Relaxed structures from a DFT study of Cr on Si's site at the Si core of the 90° Shockley partial in SiC (F-43m)

They can include metastable forms and reference structures, such as a clean host or a free molecule. Learned potentials proposed many of the starting structures, and made any amorphous part.

The defect in the dipole's cell (C288CrSi287, charge -1, net moment 3 μB), relaxed in r2SCAN:
576
Lattice="15.0888 -15.1411 0.0158 16.9147 15.1411 -0.0209 0 0 12.3218" pbc="T T T"
Si 17.462 -12.285 0.012
C 12.055 -10.415 0.011
C 17.395 -10.396 0.009
Si 13.838 -9.777 0.01
C 8.443 -7.88 0.018
C 13.824 -7.883 0.008
Si 15.609 -7.253 0.007
Si 10.242 -7.236 0.007
C 15.646 -5.363 0.006
C 20.928 -5.38 0.006
Si 22.701 -4.788 0.023
Si 6.605 -4.691 0.015
Si 12.09 -4.71 0.003
Si 17.432 -4.733 0.003
C 22.754 -2.9 0.024
C 27.846 -2.917 0.007
C 6.533 -2.81 0.013
C 12.194 -2.821 0.002
C 17.539 -2.844 0
Si 2.883 -2.192 0.009
Si 14.028 -2.195 0.003
C 2.621 -0.306 0.029
C 14.287 -0.313 0.004
Si 0.816 0.322 0.003
C 16.274 2.211 -0.002
C 27.268 2.158 0.006
Si 18.075 2.843 -0.006
Si 29.045 2.83 -0.006
Si 12.801 2.883 -0.002
C 18.151 4.734 0.001
C 23.549 4.684 0.029
C 12.859 4.755 0.004
Si 25.352 5.334 0.005
Si 9.343 5.376 -0.008
Si 14.621 5.371 0.002
Si 19.948 5.356 0.005
C 9.34 7.238 -0.002
C 14.634 7.252 0.006
C 19.966 7.254 0.003
Si 11.103 7.847 0.021
Si 16.398 7.886 0
Si 21.756 7.891 0.007
C 11.082 9.713 0.047
C 16.364 9.775 -0.004
C 21.732 9.79 -0.003
Si 12.827 10.353 0.006
Si 18.129 10.411 -0.007
C 18.034 12.3 -0.015
Si 14.472 12.907 -0.017
Si 10.839 0.465 0.08
Si 23.543 2.758 0.065
Si 24.524 -2.324 0.17
C 25.057 -0.5 0.606
Cr 8.702 0.385 1.188
C 26.591 -0.494 1.316
C 13.053 -12.935 1.547
Si 14.817 -12.295 1.55
C 14.739 -10.406 1.549
C 20.032 -10.367 1.532
Si 16.508 -9.771 1.548
C 11.131 -7.886 1.549
C 16.492 -7.884 1.546
C 21.776 -7.881 1.539
Si 12.93 -7.251 1.549
Si 18.263 -7.251 1.545
C 12.967 -5.352 1.548
C 18.293 -5.368 1.544
Si 20.068 -4.753 1.545
Si 9.366 -4.653 1.516
Si 14.772 -4.727 1.546
C 20.15 -2.868 1.539
C 14.88 -2.837 1.547
C 9.411 -2.727 1.462
Si 16.694 -2.204 1.538
Si 11.322 -2.144 1.527
C 22.172 -0.381 1.489
C 16.936 -0.318 1.524
Si 13.464 0.331 1.55
Si 18.758 0.311 1.497
Si 30.176 0.312 1.511
C 3.264 2.229 1.533
C 13.636 2.22 1.54
C 18.959 2.2 1.527
C 8.436 2.358 1.51
Si 15.414 2.848 1.539
Si 20.793 2.805 1.533
Si 4.992 2.901 1.517
Si 10.174 2.91 1.536
C 15.492 4.736 1.542
C 20.845 4.71 1.543
C 26.244 4.667 1.54
C 10.222 4.783 1.539
Si 6.701 5.398 1.511
Si 11.982 5.372 1.545
Si 17.27 5.367 1.54
C 17.29 7.259 1.541
Si 13.745 7.87 1.547
Si 19.071 7.892 1.541
C 13.714 9.749 1.549
C 19.042 9.788 1.536
Si 15.463 10.395 1.537
Si 20.825 10.434 1.536
C 15.372 12.281 1.524
Si 17.113 12.931 1.523
C 16.889 14.822 1.517
Si 11.132 -9.802 1.553
Si 23.547 -7.297 1.551
Si 7.546 -7.227 1.561
C 23.543 -5.446 1.559
C 7.551 -5.299 1.552
Si 25.292 -4.84 1.625
C 3.83 -2.81 1.555
Si 21.925 -2.272 1.553
Si 26.966 -2.33 1.555
Si 5.625 -2.144 1.57
C 5.356 -0.256 1.601
C 11.706 -0.291 1.571
Si 3.496 0.344 1.558
Si 26.269 2.729 1.552
Si 22.653 5.331 1.568
C 11.989 7.241 1.557
C 22.667 7.253 1.55
C 25.264 -2.995 1.715
C 24.384 2.108 1.657
Si 23.92 0.233 1.869
C 29.279 -0.336 3.01
Si 21.34 0.269 3.018
Si 27.403 0.265 2.963
Si 7.585 2.958 3.026
C 15.716 -12.926 3.088
Si 17.469 -12.287 3.091
C 12.051 -10.422 3.089
C 17.396 -10.402 3.087
Si 13.835 -9.782 3.087
Si 19.153 -9.762 3.081
C 8.443 -7.885 3.098
C 13.824 -7.887 3.086
C 19.132 -7.887 3.083
Si 15.609 -7.255 3.085
Si 20.897 -7.274 3.081
Si 10.238 -7.229 3.086
C 15.647 -5.366 3.084
C 20.904 -5.415 3.085
C 10.258 -5.305 3.076
Si 22.67 -4.846 3.092
Si 12.08 -4.699 3.087
Si 17.432 -4.734 3.082
Si 6.655 -4.633 3.097
C 22.677 -3.019 3.089
C 27.849 -2.903 3.102
C 12.163 -2.804 3.093
C 17.536 -2.847 3.079
C 6.648 -2.674 3.1
Si 2.872 -2.196 3.087
Si 14.018 -2.188 3.087
Si 19.325 -2.223 3.076
Si 8.616 -2.096 3.056
C 2.629 -0.306 3.082
C 9.138 -0.319 3.072
C 14.286 -0.306 3.099
C 19.547 -0.334 3.055
Si 0.828 0.323 3.068
Si 16.094 0.323 3.079
Si 10.838 0.351 3.099
C 11.018 2.24 3.075
C 16.282 2.212 3.075
C 21.658 2.157 3.096
C 27.243 2.164 3.065
C 5.824 2.355 3.074
Si 18.082 2.841 3.072
Si 29.034 2.819 3.06
Si 12.781 2.853 3.08
C 12.847 4.736 3.085
C 18.157 4.735 3.078
C 23.546 4.682 3.129
C 7.572 4.817 3.058
Si 25.352 5.33 3.088
Si 9.341 5.393 3.071
Si 14.615 5.362 3.082
Si 19.954 5.359 3.082
C 14.629 7.245 3.085
C 9.339 7.252 3.083
C 19.976 7.264 3.08
Si 11.107 7.844 3.101
Si 16.395 7.883 3.081
Si 21.771 7.907 3.086
C 11.092 9.699 3.129
C 16.361 9.771 3.077
C 21.763 9.829 3.077
Si 12.827 10.357 3.094
Si 18.126 10.408 3.074
C 18.028 12.297 3.064
Si 14.466 12.916 3.055
Si 6.041 0.506 3.21
Si 23.532 2.759 3.185
Si 24.358 -2.348 3.267
C 23.845 -0.513 3.731
Si 8.124 0.51 4.3
C 22.305 -0.501 4.403
C 26.734 -0.38 4.548
C 13.038 -12.939 4.622
Si 14.81 -12.301 4.626
C 14.734 -10.41 4.628
C 20.027 -10.361 4.633
Si 11.151 -9.781 4.63
Si 16.505 -9.774 4.627
C 11.142 -7.875 4.625
C 16.489 -7.887 4.626
C 21.775 -7.873 4.626
Si 18.259 -7.254 4.622
Si 23.547 -7.285 4.638
Si 7.544 -7.231 4.639
Si 12.936 -7.247 4.625
C 12.973 -5.353 4.621
C 18.288 -5.374 4.623
C 23.545 -5.428 4.645
C 7.55 -5.305 4.637
Si 20.061 -4.766 4.623
Si 9.368 -4.668 4.635
Si 14.775 -4.728 4.623
C 20.136 -2.891 4.62
C 3.807 -2.831 4.625
C 9.407 -2.759 4.645
C 14.886 -2.839 4.62
Si 21.907 -2.328 4.611
Si 26.961 -2.272 4.632
Si 16.697 -2.203 4.618
Si 5.579 -2.144 4.628
C 16.937 -0.317 4.615
Si 3.425 0.335 4.641
Si 13.441 0.338 4.647
Si 18.739 0.316 4.6
Si 30.155 0.309 4.569
C 3.252 2.23 4.623
C 13.641 2.222 4.622
C 18.947 2.206 4.615
C 8.434 2.329 4.571
Si 15.421 2.846 4.617
Si 20.773 2.82 4.62
Si 26.339 2.808 4.638
Si 4.98 2.909 4.621
Si 10.192 2.903 4.602
C 15.494 4.736 4.621
C 20.839 4.721 4.627
C 26.28 4.711 4.623
C 10.214 4.771 4.612
Si 22.646 5.342 4.649
Si 6.696 5.407 4.6
Si 11.981 5.369 4.626
Si 17.273 5.365 4.619
C 11.987 7.237 4.639
C 17.289 7.256 4.62
C 22.664 7.258 4.631
Si 13.746 7.866 4.627
Si 19.069 7.888 4.62
C 13.717 9.742 4.628
C 19.037 9.781 4.614
Si 15.463 10.396 4.616
Si 20.816 10.424 4.615
C 15.37 12.287 4.602
Si 17.112 12.932 4.601
C 16.889 14.825 4.58
Si 25.301 -4.827 4.684
C 25.279 -2.974 4.74
Si 11.297 -2.145 4.651
C 5.169 -0.281 4.675
C 11.613 -0.265 4.691
C 24.557 2.142 4.741
Si 24.989 0.259 4.954
C 7.801 -0.286 6.002
Si 21.513 0.26 6.047
Si 8.319 -2.138 6.105
C 19.634 -0.336 6.1
C 29.361 -0.339 6.125
Si 27.568 0.264 6.081
C 21.689 2.159 6.137
C 5.869 2.26 6.149
Si 7.586 2.938 6.111
C 7.574 4.796 6.135
Si 9.342 5.387 6.149
C 18.03 12.299 6.146
Si 14.472 12.908 6.143
C 15.706 -12.926 6.169
Si 17.457 -12.285 6.171
C 12.055 -10.416 6.172
C 17.392 -10.396 6.168
Si 13.838 -9.778 6.17
Si 19.146 -9.74 6.163
C 8.444 -7.883 6.179
C 13.825 -7.884 6.167
C 19.135 -7.866 6.164
Si 15.609 -7.254 6.166
Si 20.905 -7.25 6.164
Si 10.244 -7.243 6.168
C 15.647 -5.363 6.165
C 20.927 -5.377 6.168
C 10.277 -5.338 6.157
Si 22.7 -4.786 6.183
Si 6.602 -4.693 6.174
Si 12.093 -4.715 6.163
Si 17.433 -4.733 6.163
C 22.754 -2.899 6.185
C 27.846 -2.916 6.168
C 6.522 -2.805 6.17
C 12.201 -2.826 6.16
C 17.54 -2.843 6.159
Si 2.875 -2.194 6.171
Si 14.036 -2.196 6.162
Si 19.337 -2.22 6.152
C 2.611 -0.307 6.186
C 14.308 -0.314 6.163
Si 0.811 0.321 6.161
Si 16.097 0.323 6.151
Si 6.041 0.361 6.184
C 16.281 2.212 6.158
C 27.268 2.158 6.166
C 11.074 2.35 6.156
Si 18.079 2.843 6.155
Si 23.543 2.758 6.226
Si 29.045 2.83 6.154
Si 12.824 2.898 6.16
C 18.154 4.735 6.162
C 23.549 4.683 6.19
C 12.868 4.766 6.167
Si 25.352 5.333 6.167
Si 14.628 5.377 6.163
Si 19.949 5.356 6.166
C 9.339 7.244 6.159
C 14.636 7.256 6.167
C 19.966 7.254 6.164
Si 11.103 7.851 6.18
Si 16.4 7.888 6.161
Si 21.756 7.89 6.169
C 11.082 9.715 6.208
C 16.363 9.775 6.157
C 21.73 9.789 6.159
Si 12.828 10.354 6.167
Si 18.128 10.41 6.154
Si 24.524 -2.324 6.331
Si 10.922 0.499 6.281
C 25.057 -0.499 6.767
Si 8.82 0.506 7.32
C 26.591 -0.493 7.477
C 9.415 -2.738 7.615
C 22.172 -0.38 7.65
C 8.449 2.321 7.632
C 13.052 -12.935 7.708
Si 14.815 -12.295 7.711
C 14.738 -10.406 7.71
C 20.026 -10.36 7.691
Si 11.133 -9.805 7.714
Si 16.506 -9.771 7.709
C 11.133 -7.891 7.71
C 16.491 -7.883 7.707
C 21.774 -7.877 7.7
Si 12.932 -7.254 7.709
Si 23.545 -7.294 7.712
Si 7.546 -7.228 7.721
Si 18.262 -7.249 7.706
C 12.971 -5.356 7.708
C 18.292 -5.367 7.705
C 23.542 -5.444 7.72
C 7.552 -5.298 7.71
Si 20.067 -4.751 7.707
Si 9.372 -4.661 7.672
Si 14.774 -4.729 7.706
C 20.15 -2.866 7.701
C 3.822 -2.813 7.717
C 14.885 -2.838 7.706
Si 21.925 -2.272 7.714
Si 26.966 -2.33 7.716
Si 11.342 -2.151 7.683
Si 16.699 -2.203 7.699
Si 5.608 -2.14 7.731
C 11.764 -0.299 7.737
C 16.944 -0.317 7.686
Si 3.471 0.343 7.721
Si 13.506 0.327 7.714
Si 18.763 0.312 7.659
Si 30.175 0.312 7.672
C 3.254 2.231 7.693
C 13.65 2.22 7.701
C 18.962 2.201 7.689
Si 26.269 2.728 7.713
Si 15.424 2.849 7.701
Si 20.794 2.806 7.694
Si 4.976 2.91 7.676
Si 10.2 2.945 7.687
C 15.495 4.737 7.703
C 20.846 4.711 7.704
C 26.244 4.666 7.701
C 10.218 4.797 7.7
Si 22.654 5.331 7.729
Si 6.694 5.406 7.672
Si 11.987 5.379 7.706
Si 17.273 5.368 7.702
C 11.988 7.244 7.718
C 17.29 7.26 7.702
C 22.668 7.253 7.711
Si 13.747 7.872 7.708
Si 19.071 7.892 7.702
C 13.714 9.75 7.71
C 19.04 9.787 7.697
Si 15.463 10.395 7.698
Si 20.822 10.433 7.698
C 15.371 12.281 7.685
Si 17.111 12.931 7.685
C 16.886 14.822 7.678
Si 25.292 -4.839 7.787
C 5.307 -0.256 7.766
C 24.383 2.108 7.818
C 25.264 -2.995 7.876
Si 23.92 0.233 8.03
C 9.116 -0.278 9.028
Si 27.403 0.265 9.125
C 15.713 -12.926 9.25
C 17.394 -10.4 9.248
Si 13.835 -9.782 9.25
Si 19.15 -9.759 9.244
C 13.825 -7.888 9.249
C 19.131 -7.885 9.245
Si 15.609 -7.255 9.247
Si 20.895 -7.273 9.244
Si 10.24 -7.231 9.246
C 15.647 -5.365 9.246
C 20.903 -5.414 9.247
C 10.262 -5.309 9.232
Si 12.085 -4.705 9.246
Si 17.432 -4.734 9.245
C 12.174 -2.81 9.25
C 17.536 -2.846 9.241
Si 14.028 -2.191 9.247
Si 19.326 -2.222 9.239
Si 8.611 -2.098 9.187
C 2.617 -0.305 9.247
C 19.548 -0.333 9.218
C 29.279 -0.336 9.172
Si 0.822 0.323 9.232
Si 10.879 0.344 9.241
Si 16.107 0.323 9.243
Si 21.34 0.27 9.18
C 11.016 2.237 9.219
C 16.286 2.212 9.239
C 27.243 2.163 9.226
C 5.811 2.365 9.223
Si 18.085 2.841 9.234
Si 29.034 2.819 9.222
Si 12.787 2.852 9.237
Si 7.572 2.951 9.178
C 12.846 4.735 9.244
C 18.159 4.736 9.239
C 7.575 4.808 9.203
Si 25.353 5.33 9.248
Si 9.34 5.397 9.236
Si 14.616 5.361 9.243
Si 19.956 5.36 9.244
C 14.629 7.245 9.246
C 9.337 7.253 9.244
C 19.977 7.266 9.241
Si 16.395 7.882 9.242
Si 21.772 7.909 9.247
C 16.36 9.771 9.238
C 21.764 9.831 9.237
Si 18.125 10.408 9.236
C 18.026 12.296 9.226
Si 14.466 12.916 9.217
Si 17.464 -12.285 9.253
C 12.051 -10.423 9.251
C 8.444 -7.884 9.258
Si 22.67 -4.846 9.254
Si 6.656 -4.63 9.256
C 22.677 -3.019 9.25
C 27.849 -2.903 9.264
C 6.651 -2.665 9.252
Si 2.87 -2.195 9.252
C 14.307 -0.309 9.266
Si 6.01 0.512 9.348
C 21.658 2.158 9.258
Si 23.532 2.759 9.347
C 23.546 4.682 9.29
Si 11.106 7.845 9.264
C 11.091 9.699 9.291
Si 12.827 10.357 9.256
Si 24.358 -2.348 9.428
C 23.846 -0.513 9.892
Si 8.113 0.507 10.353
C 22.305 -0.501 10.565
C 26.734 -0.38 10.709
Si 30.155 0.309 10.732
C 8.427 2.321 10.7
C 16.888 14.825 10.746
C 13.038 -12.939 10.784
Si 14.81 -12.301 10.79
C 14.735 -10.41 10.791
C 20.028 -10.36 10.792
Si 11.151 -9.78 10.792
Si 16.505 -9.774 10.79
C 11.141 -7.873 10.787
C 16.489 -7.887 10.788
C 21.777 -7.879 10.783
Si 18.26 -7.254 10.785
Si 23.547 -7.287 10.801
Si 7.545 -7.228 10.799
Si 12.936 -7.247 10.787
C 12.973 -5.352 10.784
C 18.288 -5.375 10.786
C 23.545 -5.429 10.806
C 7.553 -5.3 10.795
Si 20.061 -4.766 10.785
Si 25.301 -4.828 10.845
Si 9.373 -4.663 10.783
Si 14.775 -4.728 10.786
C 20.136 -2.891 10.782
C 3.817 -2.825 10.784
C 14.886 -2.84 10.785
C 9.423 -2.747 10.772
Si 21.907 -2.328 10.773
Si 26.96 -2.273 10.793
Si 11.307 -2.154 10.803
Si 16.697 -2.203 10.782
Si 5.596 -2.13 10.794
C 5.167 -0.27 10.827
C 11.605 -0.277 10.828
C 16.938 -0.318 10.783
Si 3.425 0.34 10.802
Si 13.437 0.335 10.8
Si 18.74 0.316 10.764
C 3.252 2.233 10.782
C 13.633 2.219 10.781
C 18.948 2.206 10.778
Si 15.416 2.845 10.778
Si 20.774 2.821 10.782
Si 26.339 2.808 10.799
Si 4.98 2.912 10.781
Si 10.181 2.894 10.758
C 15.491 4.734 10.782
C 20.839 4.721 10.788
C 26.28 4.712 10.784
C 10.212 4.765 10.769
Si 22.647 5.343 10.81
Si 6.7 5.398 10.76
Si 11.978 5.364 10.787
Si 17.271 5.365 10.78
C 11.986 7.234 10.799
C 17.289 7.256 10.781
C 22.665 7.26 10.792
Si 13.745 7.864 10.788
Si 19.07 7.889 10.781
C 13.716 9.741 10.789
C 19.039 9.782 10.775
Si 15.462 10.396 10.777
Si 20.82 10.428 10.776
C 15.37 12.286 10.763
Si 17.112 12.932 10.763
C 25.279 -2.975 10.901
C 24.557 2.142 10.903
Si 24.989 0.259 11.115
C 7.808 -0.354 11.942
Si 8.338 -2.131 12.229
Si 21.512 0.26 12.209
Si 27.568 0.264 12.243
C 15.71 -12.926 12.332
Si 19.151 -9.743 12.326
C 19.137 -7.868 12.326
Si 20.908 -7.255 12.324
C 10.272 -5.327 12.317
Si 19.336 -2.22 12.314
C 19.634 -0.337 12.263
C 29.361 -0.339 12.287
Si 16.085 0.323 12.314
Si 6.083 0.366 12.317
C 21.689 2.159 12.299
C 5.872 2.26 12.301
C 11.046 2.323 12.31
Si 7.6 2.913 12.285
C 7.578 4.786 12.29
